Simulation summary

According to DFT (PBEsol), tetragonal ordered Cd0.5Zn0.5Te (No. 122) has a formation energy from the elements of -0.39 eV per atom.